DFT results

K2H2Te [C2/c, monoclinic] / DFT-LDA (remark: without LO-TO splitting) / highest phonon wavenumber at q = 0 (without LO–TO splitting): 4095 1/cm
MoZrN [P31m, trigonal] / PET-OMat-S (machine-learned potential) / B_0: 217 GPa
Pb2Cd3STe4 [R3m, rhombohedral] / PET-OMAD-S (machine-learned potential) / formation energy: -0.27 eV per atom
MgZr3 [Pmmm, orthorhombic], cell parameters taken from Zr3Zn / PET-OMat-S (machine-learned potential) (remark: without LO-TO splitting) / highest phonon wavenumber at q = 0 (without LO–TO splitting): 284 1/cm
CdMg3STe3 [R3m] / r2SCAN meta-GGA (remark: without LO-TO splitting) / highest phonon wavenumber at q = 0 (without LO–TO splitting): 296 1/cm
Ga3AuSr2 [P-6m2, hexagonal] / DFT (PBEsol) / mean atomic volume: 24.7 Å3/atom
Al3P2As [Imm2] / MVS (remark: doubtful) / conduction-band effective mass: 0.32 mₑ
Au2BaSiSe4 [I222, orthorhombic] / PBEsol+D3 / hole conductivity effective mass (directional harmonic mean): 0.498 mₑ
Ba2MgCd3Ge4 [C222], +0.5% biaxial strain in the (001) plane / PET-OMAD-S (machine-learned potential) / mean atomic volume: 24.3 Å3/atom
GaCuSeS [Cc, monoclinic] / r2SCAN meta-GGA / hole conductivity effective mass (directional harmonic mean): 0.345 mₑ / highest zone-center phonon frequency of the computed cell: 339.7 1/cm / ΔE_mix vs. I-42d CuGaSe2 and I-42d CuGaS2: 4.922 meV atom⁻¹
CsKTe [F-43m] / r2SCAN meta-GGA / formation energy: -1.20 eV per atom
Pt10TaHf [C2/m, monoclinic] / MACE-MPA-0 (machine-learned potential) / B_0: 242 GPa
K2PbHgCl6 [R3] / DFT (PBEsol) / average ε_∞: 3.960 / mean long-wavelength refractive index: 1.990
Sc6Si2GeSe3 [C2/m, monoclinic] / HSEsol / DOS near E_F (about ±0.4 eV): 0.170 states/eV per atom / ΔE_mix vs. R-3m Sc2GeSe and R-3m Sc2SiSe: 0.064 meV atom⁻¹
AlZn3 [R-3m], -3% biaxial strain in the (0001) plane / DFT (PBEsol) (remark: without LO-TO splitting) / highest phonon wavenumber at q = 0 (without LO–TO splitting): 262 1/cm
CaBa2S3 [P-3m1, trigonal] / r2SCAN meta-GGA / average ε_∞: 4.519 / mean long-wavelength refractive index: 2.126 / double refraction (n_e − n_o): 0.013